Relaxed structures from a DFT study of these cases:
- the reaction Zr(CF3COO)* + F* + CF3COOH(g) → Zr(CF3COO)2* + HF(g) at a top Zr atom (originally bonded to 6 F; already out on the surface, 6.4 Å from its lattice site) on fluorinated monoclinic ZrO2(-111), with 18.0 F per nm²
- the reaction Zr(CF3COO)2* + 2 F* → Zr vacancy + ZrF2(CF3COO)2(g) at a top Zr atom (originally bonded to 6 F; already out on the surface, 6.4 Å from its lattice site) on fluorinated monoclinic ZrO2(-111), with 18.0 F per nm²
- the reaction Zr* + 4 F* → Zr vacancy + ZrF4(g) at a top Zr atom (originally bonded to 6 F; already out on the surface, 6.4 Å from its lattice site) on fluorinated monoclinic ZrO2(-111), with 18.0 F per nm²
- the reaction Zr* + 4 F* + 2 CF3COOH(g) → Zr vacancy + ZrF2(CF3COO)2(g) + 2 HF(g) at a top Zr atom (originally bonded to 6 F; already out on the surface, 6.4 Å from its lattice site) on fluorinated monoclinic ZrO2(-111), with 18.0 F per nm²
- a top Zr atom (originally bonded to 6 F; already out on the surface, 6.4 Å from its lattice site) carrying 1 CF3COO (the surface has 1 F fewer) on fluorinated monoclinic ZrO2(-111), with 18.0 F per nm²
- a top Zr atom (originally bonded to 6 F; already out on the surface, 6.4 Å from its lattice site) carrying 2 CF3COO (the surface has 2 F fewer) on fluorinated monoclinic ZrO2(-111), with 18.0 F per nm²

They can include metastable forms and reference structures, such as a clean host or a free molecule. Learned potentials proposed many of the starting structures, and made any amorphous part.

A slab (C4F52O52Zr36), relaxed in r2SCAN+rVV10 with the first 48 atoms held:
144
Lattice="11.9703 0 0 -4.9808 11.1149 0 0 0 30" pbc="T T F"
F 9.416 1.998 6.005
F 3.769 5.708 6.004
F -1.879 9.416 6
F 6.556 1.361 6.582
F 0.907 5.067 6.582
F 7.224 8.771 6.582
F 2.499 2.951 6.812
F 8.819 6.657 6.812
F 3.168 10.36 6.813
F -0.054 2.424 6.918
F 6.268 6.127 6.92
F 0.618 9.832 6.919
F 1.662 0.015 7.116
F 7.983 3.722 7.116
F 2.332 7.427 7.116
F 10.669 0.321 7.457
F 5.018 4.027 7.457
F -0.633 7.733 7.457
Zr 9.733 2.516 7.792
Zr 4.082 6.221 7.793
Zr -1.568 9.925 7.79
O 4.276 0.652 7.855
O -1.375 4.358 7.854
O 4.945 8.062 7.856
Zr 6.382 0.217 8.083
Zr 0.73 3.923 8.081
Zr 7.05 7.628 8.082
Zr 3.832 2.529 8.253
Zr -1.818 6.235 8.253
Zr 4.502 9.94 8.254
F 8.421 0.907 8.529
F 2.77 4.612 8.528
F -2.88 8.319 8.529
Zr 0.496 0.382 8.725
Zr 6.815 4.087 8.724
Zr 1.165 7.793 8.724
F 1.828 2.098 8.913
F 8.149 5.802 8.914
F 2.499 9.507 8.915
O 5.924 2.207 8.965
O 0.273 5.912 8.964
O 6.593 9.617 8.966
O -0.662 2.122 9.224
O 5.658 5.827 9.225
O 0.008 9.533 9.225
O 8.57 3.279 9.473
O 2.92 6.984 9.473
O -2.73 10.69 9.473
O 3.838 2.95 10.221
O -1.797 6.638 10.208
O 4.53 10.39 10.184
O 6.646 0.258 10.533
O 7.325 7.66 10.509
O 1.027 3.935 10.576
O 0.227 0.298 10.847
O 6.543 4.006 10.845
O 0.89 7.676 10.835
Zr 6.205 9.439 11.139
Zr 5.531 2.05 11.184
Zr -0.081 5.716 11.155
O -1.392 4.175 11.35
Zr 6.031 6.085 11.332
O 4.894 7.873 11.251
Zr 0.381 9.77 11.298
O 4.253 0.444 11.352
Zr -0.268 2.374 11.388
O 9.739 1.75 11.547
Zr 8.618 3.555 11.543
Zr 2.962 7.232 11.517
O -1.608 9.139 11.495
Zr -2.7 10.946 11.526
O 4.075 5.437 11.58
Zr 8.442 0.184 11.711
Zr -2.862 7.581 11.726
Zr 2.831 3.825 11.845
O 8.096 5.626 12.019
O 2.437 9.307 11.973
O 1.793 1.865 12.112
O 7.353 1.998 12.381
O 1.668 5.65 12.44
O -4.013 9.368 12.377
O 4.475 2.883 12.74
O -1.103 6.695 12.715
O 5.103 10.291 12.681
O 6.132 6.573 13.378
O 0.339 9.825 13.375
O -0.183 2.713 13.463
O 3.238 7.48 13.645
O 8.926 3.829 13.69
O -2.368 11.031 13.652
O 3.002 11.078 13.796
O -3.216 7.436 13.878
O 2.429 3.63 14.029
F 6.463 3.891 13.974
F 0.034 0.122 14.074
Zr 7.791 5.575 14.107
Zr 2.141 9.204 14.062
Zr 1.501 1.753 14.217
F 5.682 1.176 14.334
O 9.774 1.647 14.521
F -0.204 5.086 14.534
F 0.846 7.439 14.543
Zr 7.711 2.027 14.643
Zr 2.144 5.643 14.635
F 6.19 8.934 14.621
Zr -3.637 9.464 14.622
O 4.184 5.299 14.671
Zr -1.255 7.072 14.7
Zr 4.962 10.825 14.672
Zr 4.581 3.365 14.906
Zr 4.935 7.155 15.149
O -1.608 8.99 15.093
Zr -0.673 10.779 15.058
F 3.419 1.642 15.243
Zr -1.355 3.36 15.258
F 3.85 9.22 15.41
F 9.423 5.624 15.451
F 6.604 5.858 15.745
F 1.152 9.849 15.731
F 1.654 0.012 15.848
F 0.526 2.532 15.837
F 6.245 2.711 16.022
F 8.63 3.346 16.036
F 2.993 6.992 16.033
F 8.123 0.675 16.091
F 8.057 8.468 16.236
F 1.585 4.947 16.315
O 5.856 11.037 16.542
F 3.9 3.629 16.661
O -0.574 6.713 16.682
F 5.353 7.688 16.908
F -0.689 11.044 16.924
O 10.469 2.053 17.138
O -0.932 4.53 17.076
C 10.63 0.86 17.385
C -0.535 5.663 17.388
C 0.033 5.86 18.814
F 1.097 6.656 18.782
C 10.556 0.384 18.854
F 4.499 10.717 18.99
F 6.663 10.791 19.153
F 0.365 4.702 19.362
F -0.917 6.441 19.563
F 10.457 1.408 19.69

A slab (C4F52O52Zr36), relaxed in r2SCAN+rVV10 with the first 48 atoms held:
144
Lattice="11.9703 0 0 -4.9808 11.1149 0 0 0 30" pbc="T T F"
F 9.416 1.998 6.005
F 3.769 5.708 6.004
F -1.879 9.416 6
F 6.556 1.361 6.582
F 0.907 5.067 6.582
F 7.224 8.771 6.582
F 2.499 2.951 6.812
F 8.819 6.657 6.812
F 3.168 10.36 6.813
F -0.054 2.424 6.918
F 6.268 6.127 6.92
F 0.618 9.832 6.919
F 1.662 0.015 7.116
F 7.983 3.722 7.116
F 2.332 7.427 7.116
F 10.669 0.321 7.457
F 5.018 4.027 7.457
F -0.633 7.733 7.457
Zr 9.733 2.516 7.792
Zr 4.082 6.221 7.793
Zr -1.568 9.925 7.79
O 4.276 0.652 7.855
O -1.375 4.358 7.854
O 4.945 8.062 7.856
Zr 6.382 0.217 8.083
Zr 0.73 3.923 8.081
Zr 7.05 7.628 8.082
Zr 3.832 2.529 8.253
Zr -1.818 6.235 8.253
Zr 4.502 9.94 8.254
F 8.421 0.907 8.529
F 2.77 4.612 8.528
F -2.88 8.319 8.529
Zr 0.496 0.382 8.725
Zr 6.815 4.087 8.724
Zr 1.165 7.793 8.724
F 1.828 2.098 8.913
F 8.149 5.802 8.914
F 2.499 9.507 8.915
O 5.924 2.207 8.965
O 0.273 5.912 8.964
O 6.593 9.617 8.966
O -0.662 2.122 9.224
O 5.658 5.827 9.225
O 0.008 9.533 9.225
O 8.57 3.279 9.473
O 2.92 6.984 9.473
O -2.73 10.69 9.473
O 3.859 2.967 10.207
O -1.781 6.693 10.2
O 4.521 10.376 10.201
O 6.653 0.244 10.542
O 1.031 3.959 10.548
O 7.333 7.66 10.523
O 0.22 0.292 10.838
O 0.903 7.694 10.796
O 6.541 3.999 10.851
Zr -0.075 5.722 11.134
Zr 6.223 9.444 11.142
O 4.212 0.447 11.229
Zr 5.529 2.019 11.178
O -1.405 4.153 11.219
Zr -0.303 2.382 11.331
Zr 6.036 6.091 11.341
O 4.902 7.893 11.314
Zr 0.37 9.766 11.389
Zr 8.612 3.543 11.519
Zr 2.943 7.279 11.535
Zr -2.697 10.961 11.526
O 9.718 1.736 11.551
O 4.086 5.471 11.567
O -1.581 9.132 11.639
Zr 8.423 0.161 11.741
Zr -2.864 7.551 11.741
Zr 2.836 3.878 11.759
O 1.747 1.902 12.029
O 8.108 5.607 12.016
O 2.448 9.336 12.037
O 7.322 1.965 12.395
O 1.693 5.705 12.409
O -3.996 9.38 12.402
O 4.492 2.873 12.744
O -1.23 6.42 12.693
O 5.193 10.362 12.697
F 0.49 8.066 13.237
O -0.256 2.755 13.437
O 6.248 6.6 13.377
O 0.478 10.472 13.398
O 8.938 3.748 13.622
O 2.582 0.074 13.656
O 3.178 7.494 13.726
O 2.398 3.699 13.834
O -3.11 7.432 13.915
O 3.072 11.092 13.895
Zr 1.479 1.872 14.098
Zr 7.887 5.554 14.106
Zr 2.026 9.265 14.143
F 6.501 3.856 14.177
F 0.142 0.138 14.397
O 4.309 5.36 14.452
Zr 7.742 2.064 14.592
Zr 2.278 5.713 14.627
Zr -0.981 7.134 14.581
F 6.247 8.949 14.62
Zr -3.502 9.419 14.628
F 5.629 1.546 14.745
O 9.773 1.629 14.66
F 0.165 5.148 14.685
Zr 5.024 10.788 14.675
Zr 4.429 3.444 14.839
O -1.43 9.034 14.912
Zr -1.362 3.4 15.249
F -2.234 5.477 15.164
Zr 5.057 7.178 15.153
Zr -0.729 10.947 15.168
F 1.089 7.366 15.322
F 3.211 1.825 15.398
F 3.84 9.22 15.415
F 6.75 5.966 15.746
F 0.516 2.562 15.797
F 1.047 9.879 15.797
F 8.513 3.511 15.96
F -2.831 10.812 16.012
F 2.716 4.336 16.103
F 7.724 1.023 16.23
F 3.282 6.774 16.172
F 8.128 8.441 16.23
F 5.414 3.474 16.477
O 10.608 0.001 16.667
O -0.912 6.817 16.728
F 5.499 7.8 16.881
F 4.521 0.309 16.976
O 10.377 2.192 17.133
O -0.812 4.59 17.059
C 10.404 0.994 17.434
C -0.781 5.78 17.429
C 10.192 0.618 18.921
C -0.489 6.053 18.926
F 0.735 6.594 19.019
F 4.309 10.757 19.015
F 11.355 0.181 19.418
F -1.377 6.915 19.417
F 9.784 1.661 19.63
F -0.522 4.937 19.641

A slab (C4F52O52Zr36), relaxed in r2SCAN+rVV10 with the first 48 atoms held:
144
Lattice="11.9703 0 0 -4.9808 11.1149 0 0 0 30" pbc="T T F"
F 9.416 1.998 6.005
F 3.769 5.708 6.004
F -1.879 9.416 6
F 6.556 1.361 6.582
F 0.907 5.067 6.582
F 7.224 8.771 6.582
F 2.499 2.951 6.812
F 8.819 6.657 6.812
F 3.168 10.36 6.813
F -0.054 2.424 6.918
F 6.268 6.127 6.92
F 0.618 9.832 6.919
F 1.662 0.015 7.116
F 7.983 3.722 7.116
F 2.332 7.427 7.116
F 10.669 0.321 7.457
F 5.018 4.027 7.457
F -0.633 7.733 7.457
Zr 9.733 2.516 7.792
Zr 4.082 6.221 7.793
Zr -1.568 9.925 7.79
O 4.276 0.652 7.855
O -1.375 4.358 7.854
O 4.945 8.062 7.856
Zr 6.382 0.217 8.083
Zr 0.73 3.923 8.081
Zr 7.05 7.628 8.082
Zr 3.832 2.529 8.253
Zr -1.818 6.235 8.253
Zr 4.502 9.94 8.254
F 8.421 0.907 8.529
F 2.77 4.612 8.528
F -2.88 8.319 8.529
Zr 0.496 0.382 8.725
Zr 6.815 4.087 8.724
Zr 1.165 7.793 8.724
F 1.828 2.098 8.913
F 8.149 5.802 8.914
F 2.499 9.507 8.915
O 5.924 2.207 8.965
O 0.273 5.912 8.964
O 6.593 9.617 8.966
O -0.662 2.122 9.224
O 5.658 5.827 9.225
O 0.008 9.533 9.225
O 8.57 3.279 9.473
O 2.92 6.984 9.473
O -2.73 10.69 9.473
O 3.849 2.978 10.214
O -1.78 6.699 10.196
O 4.533 10.397 10.185
O 6.657 0.244 10.518
O 7.329 7.66 10.515
O 1.037 3.944 10.565
O 0.231 0.308 10.841
O 6.544 4.004 10.845
O 0.903 7.687 10.795
Zr 5.545 2.016 11.143
Zr -0.078 5.723 11.146
Zr 6.219 9.438 11.126
O 4.221 0.455 11.212
O -1.398 4.155 11.224
Zr 6.027 6.088 11.341
O 4.898 7.875 11.275
Zr -0.285 2.381 11.371
Zr 0.375 9.755 11.369
Zr 8.62 3.558 11.518
Zr 2.945 7.259 11.542
Zr -2.691 10.986 11.518
O 9.737 1.741 11.586
O 4.084 5.448 11.621
O -1.576 9.151 11.638
Zr 8.423 0.165 11.717
Zr -2.863 7.571 11.727
Zr 2.808 3.858 11.802
O 8.093 5.629 12.014
O 2.458 9.329 12.013
O 1.766 1.905 12.109
O 7.332 1.984 12.374
O 1.678 5.683 12.415
O -3.987 9.394 12.369
O 4.52 2.86 12.724
O -1.254 6.46 12.688
O 5.123 10.281 12.655
F 0.468 8.112 13.215
O 0.536 10.496 13.349
O 6.19 6.573 13.395
O -0.197 2.833 13.47
O 8.958 3.794 13.617
O 2.656 0.066 13.662
O 3.201 7.498 13.714
O 8.075 0.005 13.871
O -3.137 7.484 13.915
F 0.058 0.197 13.958
O 2.463 3.697 13.97
Zr 7.885 5.6 14.101
Zr 2.077 9.258 14.114
Zr 1.474 1.83 14.226
F 6.527 3.879 14.164
O 9.815 1.671 14.618
Zr 7.806 2.084 14.573
F 0.081 5.236 14.614
Zr -1.021 7.196 14.581
F 6.288 8.989 14.618
Zr -3.525 9.518 14.587
Zr 5.052 10.826 14.612
F 5.715 1.542 14.736
Zr 4.503 3.416 14.734
O 4.265 5.348 14.713
Zr 2.228 5.748 14.71
O -1.469 9.119 14.94
Zr -0.641 10.972 15.047
Zr -1.344 3.467 15.235
F -2.271 5.545 15.19
Zr 5.053 7.211 15.2
F 1.069 7.47 15.292
F 3.315 1.824 15.417
F 3.885 9.263 15.384
F 1.56 0.12 15.8
F 0.51 2.622 15.842
F 6.783 6.02 15.763
F 1.136 9.988 15.751
F 8.527 3.534 15.951
F 7.801 1.044 16.214
F 3.264 6.949 16.189
F 2.028 4.762 16.347
F -3.763 8.625 16.252
F 5.337 3.395 16.463
O 10.731 0.049 16.557
O -0.871 6.854 16.706
F 5.547 7.87 16.897
F -0.764 11.089 16.929
O -0.836 4.627 17.046
O 10.388 2.207 17.108
C 10.479 1.005 17.365
C -0.73 5.814 17.404
C 10.271 0.549 18.829
C -0.347 6.085 18.88
F 0.828 6.722 18.904
F 4.305 10.764 18.869
F 6.413 11.094 19.272
F -1.27 6.865 19.447
F 9.962 1.57 19.615
F -0.245 4.959 19.571

A slab (C4F52O52Zr36), relaxed in r2SCAN+rVV10 with the first 48 atoms held:
144
Lattice="11.9703 0 0 -4.9808 11.1149 0 0 0 30" pbc="T T F"
F 9.416 1.998 6.005
F 3.769 5.708 6.004
F -1.879 9.416 6
F 6.556 1.361 6.582
F 0.907 5.067 6.582
F 7.224 8.771 6.582
F 2.499 2.951 6.812
F 8.819 6.657 6.812
F 3.168 10.36 6.813
F -0.054 2.424 6.918
F 6.268 6.127 6.92
F 0.618 9.832 6.919
F 1.662 0.015 7.116
F 7.983 3.722 7.116
F 2.332 7.427 7.116
F 10.669 0.321 7.457
F 5.018 4.027 7.457
F -0.633 7.733 7.457
Zr 9.733 2.516 7.792
Zr 4.082 6.221 7.793
Zr -1.568 9.925 7.79
O 4.276 0.652 7.855
O -1.375 4.358 7.854
O 4.945 8.062 7.856
Zr 6.382 0.217 8.083
Zr 0.73 3.923 8.081
Zr 7.05 7.628 8.082
Zr 3.832 2.529 8.253
Zr -1.818 6.235 8.253
Zr 4.502 9.94 8.254
F 8.421 0.907 8.529
F 2.77 4.612 8.528
F -2.88 8.319 8.529
Zr 0.496 0.382 8.725
Zr 6.815 4.087 8.724
Zr 1.165 7.793 8.724
F 1.828 2.098 8.913
F 8.149 5.802 8.914
F 2.499 9.507 8.915
O 5.924 2.207 8.965
O 0.273 5.912 8.964
O 6.593 9.617 8.966
O -0.662 2.122 9.224
O 5.658 5.827 9.225
O 0.008 9.533 9.225
O 8.57 3.279 9.473
O 2.92 6.984 9.473
O -2.73 10.69 9.473
O 3.856 2.978 10.205
O -1.784 6.698 10.195
O 4.525 10.378 10.199
O 6.659 0.24 10.532
O 1.03 3.952 10.541
O 7.328 7.661 10.523
O 0.229 0.301 10.842
O 6.542 3.997 10.847
O 0.903 7.691 10.795
Zr 5.547 2.01 11.144
Zr -0.078 5.724 11.134
Zr 6.221 9.443 11.14
O 4.219 0.451 11.224
O -1.403 4.154 11.221
Zr -0.299 2.382 11.337
Zr 6.03 6.089 11.346
O 4.901 7.888 11.314
Zr 0.371 9.759 11.391
Zr 8.615 3.548 11.521
Zr 2.939 7.27 11.549
Zr -2.691 10.97 11.526
O 9.723 1.74 11.556
O 4.083 5.46 11.605
O -1.584 9.14 11.636
Zr 8.428 0.159 11.739
Zr -2.867 7.559 11.732
Zr 2.816 3.875 11.765
O 8.092 5.615 12.018
O 2.45 9.332 12.034
O 1.761 1.918 12.051
O 7.327 1.965 12.385
O 1.678 5.683 12.397
O -3.995 9.389 12.397
O 4.511 2.868 12.71
O -1.258 6.435 12.679
O 5.194 10.36 12.69
F 0.482 8.055 13.217
O -0.231 2.763 13.441
O 6.187 6.541 13.399
O 0.474 10.451 13.393
O 8.952 3.762 13.623
O 2.599 0.087 13.657
O 3.188 7.489 13.726
O 2.448 3.7 13.912
O -3.135 7.443 13.909
O 3.077 11.087 13.886
Zr 1.486 1.867 14.13
Zr 7.875 5.564 14.108
Zr 2.027 9.25 14.14
F 6.517 3.846 14.151
F 0.143 0.131 14.36
O 9.787 1.628 14.642
Zr 7.767 2.048 14.588
F 0.081 5.168 14.598
Zr -1.009 7.132 14.574
F 6.245 8.935 14.614
Zr -3.511 9.43 14.627
F 5.66 1.501 14.706
Zr 4.488 3.386 14.73
O 4.259 5.319 14.683
Zr 2.226 5.725 14.691
Zr 5.03 10.783 14.67
O -1.444 9.039 14.923
Zr -1.364 3.413 15.244
F -2.278 5.503 15.199
Zr 5.038 7.176 15.206
Zr -0.726 10.937 15.175
F 1.054 7.408 15.307
F 3.241 1.853 15.425
F 3.843 9.236 15.419
F 0.489 2.509 15.806
F 6.761 5.973 15.765
F 1.063 9.9 15.792
F 8.507 3.498 15.955
F -2.856 10.853 15.995
F 7.746 1.006 16.223
F 3.252 6.89 16.195
F 8.13 8.465 16.236
F 2.071 4.663 16.295
F 5.372 3.38 16.433
O 10.642 0.009 16.645
O -0.874 6.8 16.719
F 5.518 7.826 16.911
F 4.505 0.278 16.988
O -0.807 4.57 17.034
O 10.357 2.19 17.131
C 10.424 0.993 17.424
C -0.714 5.757 17.404
C 10.247 0.596 18.91
C -0.309 6.012 18.877
F 0.912 6.561 18.887
F 4.344 10.755 19.01
F 11.412 0.121 19.365
F -1.165 6.864 19.443
F 9.885 1.635 19.648
F -0.284 4.888 19.578

A slab (C4F52O52Zr36), relaxed in r2SCAN+rVV10 with the first 48 atoms held:
144
Lattice="11.9703 0 0 -4.9808 11.1149 0 0 0 30" pbc="T T F"
F 9.416 1.998 6.005
F 3.769 5.708 6.004
F -1.879 9.416 6
F 6.556 1.361 6.582
F 0.907 5.067 6.582
F 7.224 8.771 6.582
F 2.499 2.951 6.812
F 8.819 6.657 6.812
F 3.168 10.36 6.813
F -0.054 2.424 6.918
F 6.268 6.127 6.92
F 0.618 9.832 6.919
F 1.662 0.015 7.116
F 7.983 3.722 7.116
F 2.332 7.427 7.116
F 10.669 0.321 7.457
F 5.018 4.027 7.457
F -0.633 7.733 7.457
Zr 9.733 2.516 7.792
Zr 4.082 6.221 7.793
Zr -1.568 9.925 7.79
O 4.276 0.652 7.855
O -1.375 4.358 7.854
O 4.945 8.062 7.856
Zr 6.382 0.217 8.083
Zr 0.73 3.923 8.081
Zr 7.05 7.628 8.082
Zr 3.832 2.529 8.253
Zr -1.818 6.235 8.253
Zr 4.502 9.94 8.254
F 8.421 0.907 8.529
F 2.77 4.612 8.528
F -2.88 8.319 8.529
Zr 0.496 0.382 8.725
Zr 6.815 4.087 8.724
Zr 1.165 7.793 8.724
F 1.828 2.098 8.913
F 8.149 5.802 8.914
F 2.499 9.507 8.915
O 5.924 2.207 8.965
O 0.273 5.912 8.964
O 6.593 9.617 8.966
O -0.662 2.122 9.224
O 5.658 5.827 9.225
O 0.008 9.533 9.225
O 8.57 3.279 9.473
O 2.92 6.984 9.473
O -2.73 10.69 9.473
O 3.836 2.949 10.216
O -1.81 6.633 10.208
O 4.531 10.399 10.186
O 6.661 0.252 10.54
O 7.327 7.635 10.528
O 1.013 3.928 10.554
O 0.23 0.305 10.824
O 6.545 4.004 10.822
O 0.894 7.698 10.846
Zr 6.222 9.429 11.127
Zr 5.54 2.039 11.163
Zr -0.09 5.73 11.157
O 4.252 0.452 11.308
Zr -0.265 2.355 11.291
Zr 6.022 6.076 11.349
O 4.904 7.877 11.271
O -1.391 4.156 11.36
Zr 0.387 9.777 11.351
Zr 8.607 3.556 11.49
Zr 2.957 7.252 11.54
Zr -2.685 10.949 11.537
O 9.75 1.759 11.587
O 4.065 5.438 11.588
O -1.583 9.136 11.557
Zr 8.437 0.177 11.741
Zr 2.809 3.84 11.836
Zr -2.87 7.571 11.767
O 2.458 9.328 12.028
O 1.766 1.868 12.12
O 8.067 5.58 12.089
O -3.991 9.386 12.347
O 7.36 2.013 12.365
O 1.668 5.673 12.393
O 4.523 2.911 12.716
O -1.151 6.646 12.696
O 5.171 10.333 12.657
F -0.167 2.665 13.377
O 6.016 6.468 13.408
O 0.434 10.041 13.419
F 8.918 3.785 13.653
O 3.247 7.493 13.663
O -2.285 11.1 13.658
O 8.094 0.028 13.867
O -3.249 7.439 13.88
O 2.413 3.682 13.966
Zr 1.515 1.667 14.245
Zr 7.619 5.524 14.191
Zr 2.17 9.255 14.15
O 0.19 0.102 14.328
O 6.57 3.784 14.412
F 0.784 7.524 14.409
F -0.028 5.204 14.521
F 5.647 1.318 14.598
F 6.21 8.843 14.621
Zr -3.58 9.45 14.638
Zr 5.203 10.87 14.616
Zr 7.739 2.049 14.682
Zr 2.034 5.685 14.665
Zr -1.299 6.941 14.696
O 9.818 1.712 14.823
Zr 4.569 3.411 14.785
O 4.098 5.334 14.995
O -1.508 8.907 15.05
Zr 4.837 7.215 15.247
Zr -0.702 10.782 15.219
F 3.319 1.782 15.357
F 3.955 9.341 15.412
F 9.289 5.619 15.458
F 6.629 6.201 15.835
F 1.127 9.767 15.808
F 0.407 2.327 15.903
F 2.744 7.206 15.988
F -2.821 10.902 15.986
F 7.617 0.962 16.269
F 8.594 3.276 16.263
F 8.03 8.581 16.302
F 1.74 4.823 16.366
F 5.162 3.119 16.581
F 10.581 0.25 16.659
Zr 10.435 2.386 16.711
O -0.57 6.519 16.721
F 4.516 0.109 17.034
F 5.083 7.716 17.049
O -0.997 4.359 17.119
C -0.514 5.483 17.413
O -0.348 1.851 18.531
O 9.444 2.054 18.587
C 0.131 5.622 18.813
F 0.987 6.628 18.848
C 10.549 1.818 19.175
F 0.743 4.499 19.171
F -0.865 5.86 19.686
C 10.575 1.506 20.683
F 11.144 0.316 20.878
F 9.35 1.494 21.191
F -0.672 2.44 21.306

A slab (C4F52O52Zr36), relaxed in r2SCAN+rVV10 with the first 48 atoms held:
144
Lattice="11.9703 0 0 -4.9808 11.1149 0 0 0 30" pbc="T T F"
F 9.416 1.998 6.005
F 3.769 5.708 6.004
F -1.879 9.416 6
F 6.556 1.361 6.582
F 0.907 5.067 6.582
F 7.224 8.771 6.582
F 2.499 2.951 6.812
F 8.819 6.657 6.812
F 3.168 10.36 6.813
F -0.054 2.424 6.918
F 6.268 6.127 6.92
F 0.618 9.832 6.919
F 1.662 0.015 7.116
F 7.983 3.722 7.116
F 2.332 7.427 7.116
F 10.669 0.321 7.457
F 5.018 4.027 7.457
F -0.633 7.733 7.457
Zr 9.733 2.516 7.792
Zr 4.082 6.221 7.793
Zr -1.568 9.925 7.79
O 4.276 0.652 7.855
O -1.375 4.358 7.854
O 4.945 8.062 7.856
Zr 6.382 0.217 8.083
Zr 0.73 3.923 8.081
Zr 7.05 7.628 8.082
Zr 3.832 2.529 8.253
Zr -1.818 6.235 8.253
Zr 4.502 9.94 8.254
F 8.421 0.907 8.529
F 2.77 4.612 8.528
F -2.88 8.319 8.529
Zr 0.496 0.382 8.725
Zr 6.815 4.087 8.724
Zr 1.165 7.793 8.724
F 1.828 2.098 8.913
F 8.149 5.802 8.914
F 2.499 9.507 8.915
O 5.924 2.207 8.965
O 0.273 5.912 8.964
O 6.593 9.617 8.966
O -0.662 2.122 9.224
O 5.658 5.827 9.225
O 0.008 9.533 9.225
O 8.57 3.279 9.473
O 2.92 6.984 9.473
O -2.73 10.69 9.473
O 3.835 2.939 10.206
O -1.809 6.654 10.208
O 4.53 10.402 10.19
O 6.659 0.228 10.531
O 1.008 3.939 10.552
O 7.337 7.634 10.56
O 0.235 0.307 10.825
O 6.553 4.009 10.819
O 0.898 7.705 10.844
Zr 5.551 2.025 11.134
Zr -0.121 5.747 11.179
Zr 6.22 9.435 11.151
O 4.254 0.462 11.347
Zr -0.262 2.355 11.287
O -1.402 4.152 11.332
O 4.913 7.869 11.268
Zr 6.036 6.073 11.353
Zr 0.405 9.772 11.351
Zr 8.615 3.548 11.485
Zr 2.967 7.251 11.518
Zr -2.681 10.96 11.542
O 9.758 1.75 11.612
O 4.061 5.439 11.554
O -1.566 9.156 11.581
Zr 8.456 0.152 11.769
Zr 2.798 3.859 11.802
Zr -2.844 7.575 11.798
O 1.776 1.886 12.109
O 8.095 5.572 12.102
O 2.483 9.305 12.055
O 7.351 1.995 12.311
O 1.665 5.681 12.392
O -3.963 9.406 12.354
O 4.551 2.978 12.676
O -1.173 6.623 12.713
O 5.136 10.294 12.663
F -0.186 2.746 13.351
O 6.014 6.402 13.41
O 0.493 10.079 13.402
O 3.274 7.4 13.644
F 8.849 3.72 13.681
O 2.68 0.032 13.76
O 8.087 0.015 13.946
O 2.457 3.741 13.937
O -3.269 7.463 13.914
O 0.16 0.169 14.173
Zr 1.455 1.718 14.241
Zr 7.691 5.552 14.193
F 0.768 7.584 14.179
Zr 2.197 9.198 14.174
O 6.569 3.862 14.548
F 6.227 8.827 14.528
O 5.649 1.428 14.639
Zr 7.566 2.021 14.605
F 0.042 5.266 14.607
Zr 2.047 5.737 14.59
Zr -3.58 9.486 14.622
F 9.766 1.724 14.748
Zr 4.583 3.369 14.691
Zr 5.236 10.884 14.683
Zr -1.27 7.029 14.805
O -1.558 9.043 15.006
O 4.066 5.318 15.113
Zr -0.57 10.92 15.077
Zr 4.876 7.18 15.216
F 3.989 9.252 15.349
F 3.279 1.841 15.365
F 9.377 5.556 15.453
F 0.677 2.673 15.817
F 6.709 6.284 15.824
F 1.183 9.859 15.805
F 2.569 7.3 15.892
O 1.711 0.076 16.239
F 7.987 8.6 16.266
F 7.821 1.696 16.453
F 1.68 4.915 16.538
F -0.435 6.973 16.525
F 5.82 10.754 16.505
O 5.128 3.182 16.798
F 4.381 0.164 16.968
F 4.934 7.506 17.068
C 1.554 0.243 17.485
C 4.411 2.946 17.795
O 3.167 3.023 17.822
Zr 1.044 3.422 17.837
F -0.841 3.562 17.821
O 1.144 1.289 18.029
F -2.232 9.333 17.993
C -3.092 10.212 18.489
F -4.224 9.596 18.825
F 6.279 1.964 18.881
C 5.129 2.577 19.114
F 1.28 4.256 19.509
F -2.558 10.751 19.584
F 5.367 3.714 19.786
F 4.355 1.794 19.861
